First-principles data

Crystal  Space group  Case  Method  Remark  ΔEf [eV]
InGa2AlO6  R3  neutral In vacancy, 40-atom cell, from the pure elements  PBEsol  doubtful  8.02
1T-platinum(IV) selenide  -  neutral Hᵢ, Pt-rich chemical potentials, 27 atoms per supercell, biaxial ε∥ = +1.5% in (0001)  PBE  doubtful: it includes the strain energy of another functional's geometry  0.91
CaCdF4  R-3m  neutral Cd interstitial, 24-atom cell, from the pure elements  SevenNet-l3i5 (machine-learned potential)  -  3.10
cubic Sn₂K₂O₃  -  neutral V_{O}, relative to the pure elements, supercell of 28 atoms  PBEsol  -  4.02
ZrTiO4  Pmc21  neutral O vacancy (next to 2 Ti), 24-atom cell, from the pure elements  PBE  -  5.84
MoSSe  #156  neutral V_{Se} (site 2 of 4), relative to the pure elements, supercell of 36 atoms  PBE+D3(BJ)  -  2.79
Al₄P₂AsSb  #160  neutral As_{Al} (next to 4 P), relative to the pure elements, supercell of 32 atoms  PBE  -  2.29
aluminium antimonide  -  neutral V_{Sb} in a sheet, 36-atom cell, Al-rich growth conditions  PBEsol  doubtful: a reported test of magnetic order or of stability may not show what is said of it  -0.26
PbHCl  #194  neutral V_{H}, relative to the pure elements, supercell of 24 atoms  SevenNet-0 (machine-learned potential)  -  -0.53
SrBiTe2F  -  neutral Te-on-Bi antisite in a sheet, 20-atom cell, from the pure elements  LDA  doubtful: it includes the strain energy of another functional's geometry  1.10
Al₉Nb₂TaTi₄  #47  neutral Ta_{Nb} (site 1 of 2), relative to the pure elements, supercell of 32 atoms  PBE  doubtful: it includes the strain energy of another functional's geometry  0.15
rocksalt yttrium monosulphide  #225  neutral Nᵢ, 32-atom cell, Y-rich growth conditions  SCAN  doubtful: it includes the strain energy of another functional's geometry  -1.13
ordered Hf₀.₅Zr₀.₅O₂  #11  neutral V_{O} (site 1 of 4), relative to the pure elements, supercell of 24 atoms  SevenNet-l3i5 (machine-learned potential)  -  5.74
NbTi₂N₃  #2  neutral V_{Nb}, relative to the pure elements, supercell of 24 atoms  r2SCAN  doubtful: it includes the strain energy of another functional's geometry  0.87
SnZn₄SiO₈  #82  neutral Hᵢ, relative to the pure elements, supercell of 28 atoms  PET-OMat-S (machine-learned potential)  -  0.49
ordered Ga₀.₅Al₀.₅N  #156  neutral Gaᵢ, relative to the pure elements, supercell of 36 atoms  WC  doubtful: it includes the strain energy of another functional's geometry  8.74
Bi2Sb2SeTe5  Cm  neutral Se-on-Bi antisite (site 2 of 2), 30-atom cell, from the pure elements  PET-OMat-S+D3(BJ) (machine-learned potential)  -  1.35
PtTiSi₂  #6  neutral Pt_{Ti} (site 2 of 4), relative to the pure elements, supercell of 32 atoms  PBEsol  -  -0.82
NbSi₃C₄  #156  neutral V_{C} (site 2 of 4), relative to the pure elements, supercell of 32 atoms  PBEsol  -  1.71
lanthanum aluminium oxide  #140  neutral Oᵢ, relative to the pure elements, supercell of 40 atoms  LAK  doubtful: it includes the strain energy of another functional's geometry  2.79
NbWMoSi6  Fmm2  neutral Si vacancy (next to 3 Mo, 1 Nb, 5 Si and 1 W), 27-atom cell, from the pure elements  PBEsol  -  3.26
GeBi₂Te₄  #166  neutral Bi_{Te} (3-fold site), relative to the pure elements, supercell of 28 atoms  optB88-vdW  -  0.78
Nb₂Li₁₆N₈O  #148  neutral Oᵢ, relative to the pure elements, supercell of 27 atoms  LDA  doubtful: it includes the strain energy of another functional's geometry  -1.15
SnPbSc₂O₆  #146  neutral V_{Sc} (site 2 of 2), relative to the pure elements, supercell of 30 atoms  LDA  doubtful: it includes the strain energy of another functional's geometry  9.98